{"formula": "Li on Cu's site in amorphous Cu50Ta50", "case": "mean over sites", "xc": "PBEsol on r²SCAN geometries", "remark": "not checked against measurements; a learned potential made the glass; only 2 sites gave a value; sites were chosen for an easy hop of the host's atom", "E_b(solute–V_Cu), neighbouring pair, positive for attraction [eV]": -0.01}